First-principles data

* RbLaS2 (R-3m): r2SCAN + SOC valence-band split-off energy 0.12 eV, VB spin splitting 0.00 meV, linear spin-splitting coefficient for holes 0.00 eV Å, conduction-band spin splitting Δ$_{c}$ 0.00 meV, conduction-band spin-splitting constant α 0.00 eV Å
* TiRhBi (F-43m): r2SCAN + SOC valence-band split-off energy 0.22 eV, VB spin splitting 0.00 meV, conduction-band spin splitting Δ$_{c}$ 0.00 meV
* ZnLiRbSe$_{2}$ (I$\bar{4}$m2): r2SCAN + SOC valence-band split-off energy 0.37 eV, VB spin splitting 0.00 meV, conduction-band spin splitting Δ$_{c}$ 0.00 meV, conduction-band spin-splitting constant α 0.06 eV Å
* CsKPdBr4 (Pmmm): r2SCAN + SOC valence-band split-off energy 0.29 eV, VB spin splitting 0.00 meV, linear spin-splitting coefficient for holes 0.00 eV Å, conduction-band spin splitting Δ$_{c}$ 0.00 meV, conduction-band spin-splitting constant α 0.00 eV Å
* ZrCa$_{6}$O$_{8}$ (Fm$\bar{3}$m): r2SCAN + SOC valence-band split-off energy 0.052 eV, VB spin splitting 0.00 meV, linear spin-splitting coefficient for holes 0.00 eV Å, conduction-band split-off energy 0.017 eV, conduction-band spin splitting Δ$_{c}$ 0.00 meV
* YCuSe2 (P2/m): r2SCAN + SOC valence-band split-off energy 0.22 eV, VB spin splitting 0.00 meV, linear spin-splitting coefficient for holes 0.00 eV Å, conduction-band spin splitting Δ$_{c}$ 0.00 meV, conduction-band spin-splitting constant α 0.00 eV Å
* CeSr$_{3}$Na$_{2}$S$_{6}$ (C2/m): r2SCAN + SOC valence-band split-off energy 0.059 eV, VB spin splitting 0.00 meV, linear spin-splitting coefficient for holes 0.00 eV Å, conduction-band spin splitting Δ$_{c}$ 0.00 meV, conduction-band spin-splitting constant α 0.00 eV Å
* ZnN$_{2}$O$_{6}$ (Pa$\bar{3}$): r2SCAN + SOC valence-band split-off energy 0.003 eV, VB spin splitting 0.00 meV, linear spin-splitting coefficient for holes 0.00 eV Å, conduction-band spin splitting Δ$_{c}$ 0.00 meV, conduction-band spin-splitting constant α 0.00 eV Å
* AlInHgTe$_{4}$ (I$\bar{4}$): r2SCAN + SOC valence-band split-off energy 0.79 eV, VB spin splitting 0.00 meV, linear spin-splitting coefficient for holes 0.14 eV Å, conduction-band spin splitting Δ$_{c}$ 0.00 meV, conduction-band spin-splitting constant α 0.26 eV Å
* In$_{2}$Li$_{2}$Te$_{3}$Se (C2): r2SCAN + SOC valence-band split-off energy 0.73 eV, VB spin splitting 4 meV, linear spin-splitting coefficient for holes 0.19 eV Å, conduction-band spin splitting Δ$_{c}$ 6 meV, conduction-band spin-splitting constant α 0.30 eV Å
* half-Heusler BiNiY: r2SCAN + SOC valence-band split-off energy 0.47 eV, VB spin splitting 0.00 meV, conduction-band spin splitting Δ$_{c}$ 27 meV, conduction-band spin-splitting constant α 0.47 eV Å
* LaTlBr (P$\bar{3}$m1): r2SCAN + SOC valence-band split-off energy 0.85 eV, VB spin splitting 0.00 meV, linear spin-splitting coefficient for holes 0.00 eV Å, conduction-band spin splitting Δ$_{c}$ 0.00 meV, conduction-band spin-splitting constant α 0.00 eV Å
* GaAuCd$_{2}$Te$_{4}$ (I$\bar{4}$2m): r2SCAN + SOC valence-band split-off energy 0.58 eV, VB spin splitting 8 meV, linear spin-splitting coefficient for holes 0.35 eV Å, conduction-band spin splitting Δ$_{c}$ 6 meV, conduction-band spin-splitting constant α 0.83 eV Å
* CaSrBa$_{2}$Se$_{4}$ (P2/m): r2SCAN + SOC valence-band split-off energy 0.40 eV, VB spin splitting 0.00 meV, linear spin-splitting coefficient for holes 0.00 eV Å, conduction-band spin splitting Δ$_{c}$ 0.00 meV, conduction-band spin-splitting constant α 0.00 eV Å
* AlIrFeHf (F$\bar{4}$3m): r2SCAN + SOC valence-band split-off energy 0.19 eV, VB spin splitting 15 meV, conduction-band spin splitting Δ$_{c}$ 0.00 meV, conduction-band spin-splitting constant α 0.24 eV Å
* MoCaSrRaO$_{6}$ (F$\bar{4}$3m): r2SCAN + SOC valence-band split-off energy 0.018 eV, VB spin splitting 0.00 meV, conduction-band spin splitting Δ$_{c}$ 0.00 meV